Computed values

crystal & symmetry & system & method & remark & result \\
\hline
LaCu3Ge2 & P6_3/mmc & substitutional gallium on the germanium site, 1 out of 12 & r2SCAN+D3(BJ)-ATM & - & substitution energy 0.08 eV \\
ReB2-type tungsten diboride & P6_3/mmc & - & DFT-r2SCAN & - & electronic density of states near the Fermi level (within about 0.4 eV) 0.123 states/eV per atom \\
Li5NbO5 & C2/c & neutral niobium on the lithium site (site 1 of 3), 44-site supercell & DFT-PBEsol & doubtful: the moment doesn't fit the electron count, so bands are partly filled on this k-mesh & net μ_spin per cell 1.833 μ_B; maximum local spin moment 0.651 μ_B \\
NiCuTe(001) slab & P4/nmm & d_slab = 5.8 Å & SCAN+rVV10 & - & electron work function 4.55 eV \\
AgZn2GaO4 & I-42m & neutral vacancy on the zinc sublattice, 32-site supercell & DFT-r2SCAN & - & mean radial displacement of the defect's first coordination shell (positive outward) 0.137 Å; displacement d_max of the most displaced host atom 0.487 Å \\
V8Ru & I4/mmm & - & DFT-PBEsol & - & average volume per atom 12.9 Å3/atom \\
K2NiF4-type Ba2ZrO4 & - & substitutional titanium on the zirconium site, 1 out of 5 & r2SCAN+D3(BJ) & - & calculated largest Eg near the Fermi energy 3.133 eV; calculated HOMO-LUMO gap 3.133 eV \\
D0c Pt3Al & - & substitutional gold on the aluminum site, 1 out of 8 & DFT-r2SCAN & - & a 5.527 Å; c-axis lattice parameter 7.785 Å; ⟨d⟩ from the doped site to its 12 NNs 2.819 Å; ΔV_atom/V_atom 0.759 % \\
VFe2Pt3 & - & film with its surfaces parallel to the (110) planes, film thickness ca. 8 Å, Miller indices {110} in the underlying tetragonal lattice, Co substitution at the outermost Fe positions & DFT-r2SCAN & doubtful & electronic density of states near the Fermi level (within about 0.2 eV) 0.773 states/eV per atom; spin polarisation of the electronic states near the Fermi level -28.38 %; maximum local spin moment 3.282 μ_B \\
Ti2FeRh5B2 & P4/mbm & neutral iron on the titanium site, 40-site supercell & DFT-HSE06 & - & electronic density of states near the Fermi level (within about 0.4 eV) 0.233 states/eV per atom; spin polarisation of the electronic states near the Fermi level -3.08 %; net μ_spin per cell 22.89 μ_B; maximum local spin moment 3.671 μ_B \\
YScCS & P6_3mc & substitutional nitrogen on the carbon site, 1 out of 8 & DFT-PBEsol & - & electronic density of states near the Fermi level (within about 0.4 eV) 0.145 states/eV per atom \\
InAl4As3Sb2(100) slab & C2 & d_slab = 4.7 Å & PET-OMat-S (machine-learned potential) & - & γ_surf 0.97 J m⁻² \\